DFT results

Task: estimate the r²SCAN+rVV10 result for a free-standing (101) film of 8 cation layers cut from polar orthorhombic (Pca21) ZrO2 (polar axis c, with 3 × (O replaced by NH) on each face per 37 Å² cell) (remark: not checked against measurements; includes the effect of the field from its faces' net charge; the bare film is only metastable; it may have no barrier to the lower form; only metastable).
Answer: reaction energy relative to the bare film per O replaced by NH, with NH3 consumed and H2O released (negative if favorable) 0.968 eV

Task: estimate the LDA on r²SCAN+rVV10 geometries result for an unsupported 8-cation-layer (011) slab cleaved from ferroelectric o-Hf0.5Zr0.5O2 (Pca21) (polar c axis, layer-by-layer Hf/Zr ordering, 1 adsorbed HF per face per 37 Å² surface unit cell) (remark: not checked against measurements; includes the effect of the field from its faces' net charge; the bare film is only metastable; it may have no barrier to the lower form; only metastable).
Answer: binding energy per adsorbed HF relative to the pristine film (negative for favorable binding) -2.648 eV

Q: What does LDA on r²SCAN+rVV10 geometries give for a free-standing (001) film of 6 cation layers cut from θ (C2/m) Al2O3 (indexed on a 11.8 × 2.9 × 5.6 Å cell, 2×1 cell, with 1 × (O replaced by 2 Cl) on each face per 34 Å² cell) (remark: not checked against measurements)?
A: The energy of the exchange reaction between the bare film and HCl, evolving H2O, per O replaced by 2 Cl (negative if exothermic) is -2.049 eV.

Q: What does r²SCAN on r²SCAN+rVV10 geometries give for an unsupported 6-cation-layer (010) slab cleaved from ferroelectric o-HfO2 (Pca21) (polar c axis, coverage of 3 H2O per 26 Å² on each face) (remark: the same calculation in r2SCAN+rVV10 missed its lab check; the bare film is only metastable)?
A: The binding energy per adsorbed H2O relative to the pristine film (negative for favorable binding) is -1.427 eV.